Simulation summary

We ran rev-vdW-DF2//r2SCAN+rVV10 on the reaction H(g) → H(surface) on initially bare TiN(100), after adsorbing 5.6 H per nm² (0.71 nm² cell) (remark: not checked against measurements; a rebuilt layer, which a real surface needn't reach) and found that its cumulative average reaction energy up to this coverage, starting from zero is -2.27 eV. We ran r2SCAN+rVV10 on the reaction O(g) → O(surface) on ruthenium (10-10) surface, bare before adsorption, with 2.2 × 10¹⁴ O atoms/cm² adsorbed (0.92 nm² slab cell) (remark: this method missed its lab check; r2SCAN+rVV10's magnetism here may be an artefact) and found that its cumulative average reaction energy up to this coverage, starting from zero is -5.75 eV. We ran rev-vdW-DF2//r2SCAN+rVV10 on the reaction 1/2 O2(g) → O(surface) on H-terminated Si0.5Ge0.5(100)-(2×1) (one H per dimer atom) after adsorption of 6.5 O atoms/nm² (1.23 nm² slab cell) (remark: r2SCAN+rVV10 missed its lab check on metals; a rebuilt layer, which a real surface needn't reach; one random arrangement of the alloy) and found that its cumulative average reaction energy up to this coverage, starting from zero is -3.65 eV and its mean energy change of the reaction on going from 3.3 nm⁻² to this coverage is -3.65 eV. When the reaction 1/2 O2(g) → O(surface) on platinum (111) surface, bare before adsorption, with 3.7 × 10¹⁴ O atoms/cm² adsorbed (0.80 nm² slab cell) is calculated with r2SCAN+rVV10 (remark: this method missed its lab check; r2SCAN+rVV10's magnetism here may be an artefact), the cumulative average reaction energy up to this coverage, starting from zero is -1.35 eV and the mean energy change of the reaction on going from 1.2 nm⁻² to this coverage is -1.35 eV. We ran r2SCAN+rVV10 on the reaction HBr(g) → Br(surface) + 1/2 H2(g) on initially bare Cu(110), after adsorbing 16.7 Br per nm² (0.72 nm² cell) (remark: this method missed its lab check; a rebuilt layer, which a real surface needn't reach) and found that its cumulative average reaction energy up to this coverage, starting from zero is -0.95 eV. When the reaction HCl(g) → HCl(surface, split or whole) on initially bare α-quartz SiO2(0001), closed by siloxane bridges, after adsorbing 1.4 HCl per nm² (1.44 nm² cell) is calculated with HSE06//r2SCAN+rVV10 (remark: not checked against measurements; a rebuilt layer, which a real surface needn't reach), the cumulative average reaction energy up to this coverage, starting from zero is -0.70 eV and the mean energy change of the reaction on going from 0.7 nm⁻² to this coverage is -0.69 eV. When the reaction 1/2 F2(g) → F(surface) on monolayer MoS2 with 11.5 × 10¹⁴ cm⁻² of adsorbed fluorine (1.40 nm² slab cell) is calculated with r2SCAN+rVV10 (remark: not checked against measurements; a rebuilt layer, which a real surface needn't reach; its electronic state is in doubt), the cumulative average reaction energy up to this coverage, starting from zero is -2.03 eV and the mean energy change of the reaction on going from 5.7 nm⁻² to this coverage is -2.15 eV. When the reaction HCl(g) → HCl(surface, split or whole) on surface obtained by adsorbing 1.7 HCl per nm² on the bare (101) face of anatase TiO2 (1.16 nm² slab cell) is calculated with HSE06//r2SCAN+rVV10 (remark: not checked against measurements), the cumulative average reaction energy up to this coverage, starting from zero is -0.93 eV and the mean energy change of the reaction on going from 0.9 nm⁻² to this coverage is -1.07 eV. When the reaction HCl(g) → HCl(surface, split or whole) on originally adsorbate-free amorphous InGaZnO4 following an uptake of 7.7 HCl per nm² (1.16 nm² slab cell) is calculated with rev-vdW-DF2//r2SCAN+rVV10 (remark: not checked against measurements; a rebuilt layer, which a real surface needn't reach; one patch of a glass that a learned potential made), the cumulative average reaction energy up to this coverage, starting from zero is -1.55 eV and the mean energy change of the reaction on going from 6.0 nm⁻² to this coverage is -0.95 eV. We ran rev-vdW-DF2//r2SCAN+rVV10 on the reaction OH(surface) + HF(g) → F(surface) + H2O(g) on hydroxylated wurtzite ZnO(0001) with 5.6 bridging OH per nm², after replacing 5.5 OH per nm² by F (1.08 nm² slab cell) (remark: not checked against measurements; the polar slab has an unscreened field) and found that its cumulative average reaction energy up to this coverage, starting from zero is -0.32 eV and its mean energy change of the reaction on going from 3.7 nm⁻² to this coverage is -0.21 eV. When the reaction HF(g) → HF(surface, split or whole) on originally adsorbate-free amorphous Al2O3 following an uptake of 9.9 HF per nm² (1.11 nm² slab cell) is calculated with rev-vdW-DF2//r2SCAN+rVV10 (remark: not checked against measurements; a rebuilt layer, which a real surface needn't reach; one patch of a glass that a learned potential made; the slab may be too thin), the cumulative average reaction energy up to this coverage, starting from zero is -1.45 eV and the mean energy change of the reaction on going from 7.2 nm⁻² to this coverage is -1.20 eV. We ran r2SCAN+rVV10 on the reaction N(surface) + 3/2 F2(g) → 3 F(surface) + 1/2 N2(g) on β-phase Si3N4(0001) surface carrying 6.0 fluorine atoms and 6.0 NH groups per nm² on which 1.3 nitrogen atoms per nm² have then been exchanged for 3 F apiece (1.50 nm² slab cell) (remark: not checked against measurements; a rebuilt layer, which a real surface needn't reach) and found that its cumulative average reaction energy up to this coverage, starting from zero is -9.87 eV.